Simulation summary

We ran DFT (PBEsol) on Zn6SeTe5 in #115 and found that its reciprocal of the direction-averaged inverse hole effective mass is 0.196 mₑ, its VRH shear modulus G is 24.70 GPa, its VRH-averaged elastic modulus E is 64.02 GPa, its second-order elastic constant C11 is 91.51 GPa and its second-order elastic constant C12 is 24.63 GPa.

When ordered AlP0.6Sb0.4 in #44 is calculated with PET-OMAD-S (machine-learned potential), the VRH shear modulus G is 33.69 GPa, the VRH-averaged elastic modulus E is 86.61 GPa, the polycrystalline Poisson's ratio ν (Hill average) is 0.285, the HV (empirical estimate) is 5.087 GPa, the longitudinal wave speed cL in a polycrystal is 5.801 km/s and the transverse acoustic velocity vT in polycrystalline form is 3.179 km/s.

When Nb3WS8 in #160 is calculated with rVV10 (remark: without LO-TO splitting), the highest phonon wavenumber at q = 0 (without LO–TO splitting) is 379 cm⁻¹.

When WPtMo2S8 in #187 is calculated with rVV10, the E_f is -0.65 eV/atom.

We ran WC on V2AlC in R-3m and found that its DOS within ~0.2 eV of EF is 0.844 states/eV per atom and its average Fermi velocity is 2.432 10⁵ m/s.

We ran r2SCAN+D3(BJ)-ATM on anti-CdI2-type Ti2O in #164 (uniaxial strain ε = +1% along [1-100]) and found that its DOS within ~0.2 eV of EF is 0.319 states/eV per atom, its average Fermi velocity is 4.251 10⁵ m/s, its E(ε) − E(0) is 1.080 meV atom⁻¹ and its applied uniaxial stress (σ > 0 for tension) is 2.964 GPa.

We ran DFT (r2SCAN) on MgCN2 in #166 (ε_biax = +2.25% in the (0001) plane, all other strains zero) and found that its calculated bandgap is 4.37 eV.

When ordered Ge0.5Si0.5O2 in #17 (at the lattice parameters of SnSiO4) is calculated with hybrid DFT (HSE06), the calculated direct band gap is 5.624 eV.

When La3CuSnSe7 in #173 ((0001) in-plane biaxial strain of -2.4%) is calculated with HISS, the calculated direct band gap is 2.398 eV.

We ran MS0 on BaAgIn2 in #160 and found that its E_f is -0.42 eV/atom.

We ran DFT (r2SCAN) on InGaPSb in #25 ((100) in-plane biaxial strain of +3%) and found that its lattice parameter along the a axis is 4.140 Å, its unit cell dimension b is 4.394 Å, its length of lattice vector c is 6.239 Å, its theoretical density is 4.934 g/cm³, its average nearest-neighbour interatomic distance is 2.564 Å and its shortest Ga–neighbor distance in the first coordination shell is 2.466 Å.

We ran DFT (PBEsol) on ZrRhAuZn in #119 and found that its lowest ω_opt(Γ) (< 0 if imaginary) is 111.4 cm⁻¹.

We ran rMS-RPBEl on NbVRuC in #164 (remark: doubtful: it includes the strain energy of another functional's geometry) and found that its E_f is -0.34 eV/atom.

We ran HISS on PtPdSe4 in #12 (ε_biax = +1.5% in the (100) plane, all other strains zero) and found that its calculated bandgap is 0.00 eV.

We ran DFT (PBEsol) on MnZn12 in #204 and found that its DOS within ~0.4 eV of EF is 0.406 states/eV per atom, its spin polarisation of the electronic states near the Fermi level is -8.92 % and its maximum atom-resolved spin moment is 2.301 μ_B.

We ran hybrid DFT (HSE06) on Zr4CN3 in #166 (strained +3% in shear between [0001] and [1-100]) and found that its calculated bandgap is 0.00 eV.

We ran PET-OMAD-S (machine-learned potential) on PbZnSe2 in P63mc (remark: without LO-TO splitting) and found that its highest phonon wavenumber at q = 0 (without LO–TO splitting) is 206 cm⁻¹.

When B1 PbTe (uniaxial strain ε = +1.2% along [111]) is calculated with SevenNet-0 (machine-learned potential), the E(ε) − E(0) is 0.533 meV atom⁻¹ and the applied uniaxial stress (σ > 0 for tension) is 0.407 GPa.

When Ta2Mo3IrAl2 in #99 is calculated with DFT (r2SCAN), the E_f is -0.26 eV/atom.

We ran hybrid DFT (HSE06) on tetragonal AgGaS2 (uniaxial strain ε = +0.75% along [001]) and found that its lowest ω_opt(Γ) (< 0 if imaginary) is 40.95 cm⁻¹.

We ran SevenNet-l3i5 (machine-learned potential) on LiZrRhSn in F-43m (-1.5% biaxial strain in the (001) plane) and found that its volume per atom is 17.0 A^3/atom.

We ran MVS on KCaScF6 in P-6 (remark: doubtful) and found that its me* is 6.25 mₑ.

We ran DFT (PBEsol) on TaIr2Cu in #139 and found that its lowest ω_opt(Γ) (< 0 if imaginary) is 136.8 cm⁻¹.

We ran r2SCAN+rVV10 on InGa2As3 in #20 (remark: doubtful: it includes the strain energy of another functional's geometry) and found that its E_f is -0.40 eV/atom.

When BeCd2ZnTe4 in #160 ((0001) in-plane biaxial strain of +1%) is calculated with PET-OMAD-S (machine-learned potential), the lowest ω_opt(Γ) (< 0 if imaginary) is 27.91 cm⁻¹.

When Cs2K2OCl2 in #139 is calculated with SevenNet-l3i5 (machine-learned potential), the second-order elastic constant C44 is 7.34 GPa, the polycrystalline Poisson's ratio ν (Hill average) is 0.273, the longitudinal wave speed cL in a polycrystal is 3.199 km/s, the transverse acoustic velocity vT in polycrystalline form is 1.789 km/s and the elastic Debye temperature θD is 181.9 K.

We ran PET-MAD-S 1.6 (machine-learned potential) on K2NaIrH6 in Fm-3m and found that its volume per atom is 13.0 A^3/atom.

We ran DFT (r2SCAN) on Ba2Bi2O2S3 in C2/m and found that its lowest ω_opt(Γ) (< 0 if imaginary) is 38.23 cm⁻¹, its ⟨ε∞⟩ is 6.802 and its n_avg (long-wavelength limit, mean over directions) is 2.608.

When Al4SiO8 in #12 is calculated with DFT (r2SCAN), the E_f is -3.19 eV/atom.

We ran hybrid DFT (HSE06) on NaTlSe2S in Cm and found that its calculated direct band gap is 1.786 eV.

When AuLiCuPSe4 in #82 is calculated with DFT (r2SCAN) (remark: doubtful), the reciprocal of the direction-averaged inverse hole effective mass is 0.874 mₑ.

When GeTiO4 in #14 is calculated with DFT (PBEsol), the volume per atom is 9.9 A^3/atom.